Simulation summary

## Ba₃Bi₂O₅Se [P4/mmm], fixed Ba₃In₂O₅Se cell
r²SCAN results
mean distance to the nearest neighbour: 2.463 Å
mean distance from the Bi site to its 5 nearest neighbours: 2.130 Å

## CoNiSi₂ [P4mm], fixed PtNiSi₂ cell
r²SCAN results
mean distance to the nearest neighbour: 2.393 Å
mean distance from the Co site to its 10 nearest neighbours: 2.602 Å

## WSbO₄ [Pnc2]
r²SCAN results
remark: doubtful: two programs disagree under PBEsol
mean distance to the nearest neighbour: 1.863 Å
lattice constant a: 6.298 Å
lattice constant b: 5.276 Å
mean distance from the Sb site to its 6 nearest neighbours: 2.635 Å

## SnSi3 [P-3m1], on the lattice of GeSi3
GGA-PBEsol results
mean distance to the nearest neighbour: 2.322 Å
mean distance from the Sn site to its 4 nearest neighbours: 2.453 Å

## SrPdRuGe2 [I-4m2], on the lattice of SrNiRuGe2
r²SCAN results
mean distance to the nearest neighbour: 2.598 Å
mean distance from the Pd site to its 4 nearest neighbours: 2.441 Å

## HfTiHg [P4/nmm], fixed HfTiAg cell
r²SCAN results
mean distance to the nearest neighbour: 2.838 Å
mean distance from the Hg site to its 14 nearest neighbours: 3.134 Å

## Cs₄Ca₂Te₃S [Cm], under +1.5% shear between [001] and [010]
r²SCAN results
mean distance to the nearest neighbour: 3.190 Å
shortest distance from Te to its first shell of neighbours: 3.036 Å
longest distance from Te to its first shell of neighbours: 3.080 Å

## BiFeB2O6 [R-3], on the lattice of YFeB2O6
HSE results
mean distance to the nearest neighbour: 1.525 Å
mean distance from the Bi site to its 6 nearest neighbours: 2.346 Å

## SrCu₂ [Fd3̄m], fixed SrPt₂ cell
r²SCAN results
mean distance to the nearest neighbour: 2.927 Å
mean distance from the Cu site to its 6 nearest neighbours: 2.767 Å

## potassium hexafluoroaurate(V) (KAuF₆) [R3̄], fixed RbAuF₆ cell
r²SCAN results
mean distance to the nearest neighbour: 2.040 Å
mean distance from the K site to its 12 nearest neighbours: 2.988 Å

## NbCd3 [Pm-3m], on the lattice of NbIr3
r²SCAN results
mean distance to the nearest neighbour: 2.757 Å
mean distance from the Cd site to its 12 nearest neighbours: 2.757 Å

## Si4GeSn3 [P2], +2.4% uniaxial strain along [001], other dimensions held
r²SCAN results
mean distance to the nearest neighbour: 2.509 Å
shortest distance from Sn to its first shell of neighbours: 2.601 Å
longest distance from Sn to its first shell of neighbours: 2.747 Å

## AgAl₂Se₃I [Cm], fixed AgAl₂S₃I cell
r²SCAN results
mean distance to the nearest neighbour: 2.396 Å
mean distance from the Se site to its first shell of neighbours: 2.431 Å

## Cd₃HgS₂Se₂ [R3m], (101̄0) plane strained biaxially by +3%, remaining dimensions unchanged
r²SCAN results
mean distance to the nearest neighbour: 2.634 Å
shortest distance from Cd to its first shell of neighbours: 2.598 Å
longest distance from Cd to its first shell of neighbours: 2.722 Å

## Ti₃S₂Se₃Te [P3m1], under +3.6% shear between [112̄0] and [11̄00]
r2SCAN+rVV10 results
mean distance to the nearest neighbour: 2.500 Å
shortest distance from Ti to its first shell of neighbours: 2.412 Å
longest distance from Ti to its first shell of neighbours: 2.790 Å

## NiAg2In [I4/mmm], on the lattice of AuAg2In
r²SCAN results
mean distance to the nearest neighbour: 2.906 Å
mean distance from the Ni site to its 12 nearest neighbours: 2.963 Å

## InGa2BSb4 [Pm], +3% biaxial strain in the (001) plane, other dimensions held
r²SCAN results
mean distance to the nearest neighbour: 2.546 Å
shortest distance from In to its first shell of neighbours: 2.771 Å
longest distance from In to its first shell of neighbours: 2.834 Å

## Co3Si [P63/mmc], +3% biaxial strain in the (10-10) plane, other dimensions held
r²SCAN results
mean distance to the nearest neighbour: 2.458 Å
shortest distance from Co to its first shell of neighbours: 2.457 Å
longest distance from Co to its first shell of neighbours: 2.520 Å

## RbMgCuSe2 [P2/c], on the lattice of KMgCuSe2
r²SCAN results
mean distance to the nearest neighbour: 2.551 Å
mean distance from the Rb site to its 6 nearest neighbours: 3.453 Å

## KPN2 [Fd-3m], on the lattice of RbPN2
HSE results
mean distance to the nearest neighbour: 1.985 Å
mean distance from the K site to its 20 nearest neighbours: 3.148 Å

## Ac₂SeSBr₂ [P4̄m2], (001) plane strained biaxially by +1.5%, remaining dimensions unchanged
r²SCAN results
mean distance to the nearest neighbour: 3.173 Å
shortest distance from Br to its first shell of neighbours: 3.416 Å
longest distance from Br to its first shell of neighbours: 3.730 Å

## BaCd₄La [F4̄3m], fixed BaMg₄La cell
r²SCAN results
mean distance to the nearest neighbour: 3.362 Å
mean distance from the Cd site to its 6 nearest neighbours: 3.201 Å

## ordered ScAl₀.₂₅Ga₀.₇₅ [Cm]
r²SCAN results
remark: doubtful: two programs disagree under PBEsol
mean distance to the nearest neighbour: 2.721 Å
lattice constant a: 7.267 Å

## indium orthotantalate (InTaO₄) [Cmmm], uniaxially strained by +2% along [100], zero transverse strain
r²SCAN results
mean distance to the nearest neighbour: 2.024 Å
shortest distance from Ta to its first shell of neighbours: 1.983 Å
longest distance from Ta to its first shell of neighbours: 2.023 Å